DFT results

With r2SCAN on r2SCAN+rVV10 geometries, we obtain for a C atom (bonded to H, 2 C and Ru; one of 5 alike) of intact adsorbed RuCpEt(CO)2 on clean (110) surface of tungsten (adsorbate coverage of 0.88 per nm²) a C Bader charge (ground state) of -0.12 e and a full span of initial-state C 1s XPS shifts within the set of like atoms (highest − lowest) of 0.16 eV.